DFT results

Calculations on hexagonal close-packed Lu (+1.5% [11-20] uniaxial strain) with SevenNet-l3i5 (machine-learned potential) (remark: without LO-TO splitting) yield a maximum zone-center phonon frequency (no LO-TO splitting) of 95 cm-1.
Calculations on AuV [P2_1/m, No. 11] with DFT (PBEsol) (remark: without LO-TO splitting) yield a maximum zone-center phonon frequency (no LO-TO splitting) of 286 cm-1.
Calculations on MnCs2I6 [Fm-3m, No. 225] with DFT (PBEsol) (remark: without LO-TO splitting) yield a maximum zone-center phonon frequency (no LO-TO splitting) of 207 cm-1.
With MACE-MPA-0 (machine-learned potential), we obtain for Lu2Ni3MnGe4 [P-4m2] (remark: without LO-TO splitting) a maximum zone-center phonon frequency (no LO-TO splitting) of 265 cm-1.
Calculations on Zn4Hg3Te7 [Cm, No. 8] with Stillinger-Weber (force field) (remark: without LO-TO splitting) yield a maximum zone-center phonon frequency (no LO-TO splitting) of 268 cm-1.
Calculations on Ga2Y2Sc3N7 [R3m, No. 160] with MACE-MPA-0 (machine-learned potential) (remark: without LO-TO splitting) yield a maximum zone-center phonon frequency (no LO-TO splitting) of 602 cm-1.
With DFT (PBEsol), we obtain for Al5AgCu4 [P4/mmm, No. 123] (remark: without LO-TO splitting) a maximum zone-center phonon frequency (no LO-TO splitting) of 281 cm-1.
Calculations on Mg4YLaCa2Si4 [C2/m, No. 12] with MACE-MPA-0 (machine-learned potential) (remark: without LO-TO splitting) yield a maximum zone-center phonon frequency (no LO-TO splitting) of 324 cm-1.